Calculated properties

When TaCrSr2O6 (space group #127) (spins ferromagnetic) is calculated with LAK, the magnetic moment per atom is 0.3 μ_B/atom.
We ran DFT (LDA) on CrAgTeF2 (space group #123) (spins parallel) and found that its magnetic moment per atom is 0.7 μ_B/atom.
When Cu2Fe (space group #11) is calculated with DFT-PBEsol (remark: not the ground state), the magnetic moment per atom is 0.0 μ_B/atom.
When ZrVFe3Co (space group R3m) is calculated with DFT-PBEsol (remark: doubtful), the magnetic moment per atom is 0.0 μ_B/atom.
We ran SCAN on Co3Mn2Ge (space group #164) and found that its magnetic moment per atom is 1.5 μ_B/atom.
We ran optB86b-vdW on alpha-manganese sulfate and found that its magnetic moment per atom is 0.8 μ_B/atom.
When MnNiTe2O8 (space group P-3m1) (on the lattice of MnNiSe2O8) is calculated with mTASK, the magnetic moment per atom is 0.6 μ_B/atom.
When MnBa2O3 (space group #164) (at 4 GPa) is calculated with HSE03, the magnetic moment per atom is 0.8 μ_B/atom.
We ran rev-vdW-DF2 on FeSCl7 (space group #1) and found that its magnetic moment per atom is 0.6 μ_B/atom.
When CuEuSF (space group #129) is calculated with hybrid DFT (HSE06), the magnetic moment per atom is 1.8 μ_B/atom.
We ran DFT-PBEsol on NiPt (space group #166) (spins alternating (11-20) planes) and found that its magnetic moment per atom is 0.0 μ_B/atom. In experiments on NiPt (disordered, Fm-3m), the saturation moment per atom is 0.25 μB (disordered, vibrating sample magnetometer).
We ran MS-B86bl on FePbIn2Cl6 (space group #148) (-2.4% uniaxial strain along [11-20], other dimensions held) and found that its magnetic moment per atom is 0.4 μ_B/atom.
We ran hybrid DFT (HSE06) on CrCuSrS3 (space group #11) (spins up-up-down-down) and found that its magnetic moment per atom is 0.0 μ_B/atom.
We ran HISS on CoMnGe (space group #194) and found that its magnetic moment per atom is 1.5 μ_B/atom. In experiments on it, the saturation moment per atom is 0.92 μB (Ni2In type).
When PtNi3O6 (space group R3) is calculated with DFT-PBEsol (remark: not the ground state), the magnetic moment per atom is 0.4 μ_B/atom.
When CdCePO (space group #166) (on the lattice of CeZnPO) is calculated with DFT-PBEsol, the magnetic moment per atom is 0.2 μ_B/atom.